Calculated properties

crystal, system, method, remark, ALD window start temperature (temperature scan 50 to 400 °C) [°C]
thermal ALD of Ni on Ni(111) using NiCp(NO) followed by HCOOH, "doses: 10 Pa for 2 s then 100 Pa for 10 s, with 5 s purges", a mean-field microkinetic model on rev-vdW-DF2 (worse than guessing on published processes), "this model missed its lab check; may miss an oxide, with no Hubbard U; the model has no sink for the precursor's carbon, so any that stays limits growth; rests on which adsorbates are assumed to crowd each other; the precursor may go on decomposing, so the real window may end far lower; the film may be impure", 375
MeCpPtMe3/N2O thermal ALD of Pt on Pt(111), "doses: 10 Pa for 2 s then 100 Pa for 10 s, with 5 s purges", a mean-field microkinetic model on optB88-vdW//rev-vdW-DF2 (worse than guessing on published processes), "this model missed its lab check; the model has no sink for the precursor's carbon, so any that stays limits growth", 375
thermal Ru ALD on a Ru(10-11) surface with (EtCp)Ru(DMPD) as precursor followed by O3 and finally H2, "doses: 10 Pa for 2 s then 100 Pa for 10 s then 100 Pa for 10 s, with 5 s purges, dmpd: 2,4-dimethylpentadienyl", a mean-field microkinetic model on r2SCAN+rVV10//rev-vdW-DF2 (worse than guessing on published processes), "this model missed its lab check; the model has no sink for the precursor's carbon, so any that stays limits growth; saturation is unsure, as dense layers rebuild the surface", 200
"thermally activated atomic layer deposition of Ir on iridium (211) from Ir(hexafluoroacetylacetonato)(CO)2, O3 and H2 dosed in that order", "doses: 10 Pa for 2 s then 100 Pa for 10 s then 100 Pa for 10 s, with 5 s purges, hfac: hexafluoroacetylacetonate", a mean-field microkinetic model on rev-vdW-DF2 (worse than guessing on published processes), "this model missed its lab check; every site acts as a step edge in the model; the precursor already loosens a ligand as it lands; the model has no sink for the precursor's carbon, so any that stays limits growth; the precursor may go on decomposing, so the real window may end far lower; the film may be impure", 125
"thermal ALD Co on Co(0001) substrates, precursor CoCp2 with O2 as first and NH3 as second coreactant", "doses: 10 Pa for 2 s then 100 Pa for 10 s then 100 Pa for 10 s, with 5 s purges", a mean-field microkinetic model on r2SCAN+rVV10//rev-vdW-DF2 (worse than guessing on published processes), "this model missed its lab check; the model has no sink for the precursor's carbon, so any that stays limits growth", 375
"thermal ALD of Cu on Cu(111) from Cu(P(CH3)3)Cp, then CH3CH2I, then H2", "doses: 10 Pa for 2 s then 100 Pa for 10 s then 100 Pa for 10 s, with 5 s purges", a mean-field microkinetic model on r2SCAN+rVV10//rev-vdW-DF2 (worse than guessing on published processes), "this model missed its lab check; the precursor already loosens a ligand as it lands; the model has no sink for the precursor's carbon, so any that stays limits growth", 50